Within HISS, N on O's site near the interface of amorphous Al2O3 on amorphous InGaZnO4 (0.2 Å into the amorphous InGaZnO4 from interface 1) (remark: one site in one model; one charge is only metastable; the glass itself may hold the carrier; includes a wider rearrangement of the stack; an unsure charge correction; its depth differs with its charge; the same calculation in HSE06 missed its lab check) is found to have a transition level above valence band of amorphous InGaZnO4 (+6/+5) of -0.53 eV.
Within HSE06 hybrid DFT, interstitial O atom in the vicinity of the a-SiO2/a-InGaZnO4 interface (in a-InGaZnO4, 4.7 Å from interface 1, bonded to 1 In, 1 O and 1 Zn for q = +2, to 1 Ga, 1 In and 1 Zn for q = -2) (remark: one site in one model; not converged with the cell's size; its depth differs with its charge; this method missed its lab check) is found to have a transition level above valence band of amorphous InGaZnO4 (+2/+1) of 1.06 eV, a transition level below conduction band of amorphous InGaZnO4 (+2/+1) of 1.56 eV, a transition level above valence band of amorphous SiO2 (+2/+1) of 1.43 eV, a transition level below conduction band of amorphous SiO2 (+2/+1) of 6.05 eV, a transition level above valence band of amorphous InGaZnO4 (+1/0) of 1.28 eV and a transition level below conduction band of amorphous InGaZnO4 (+1/0) of 1.35 eV.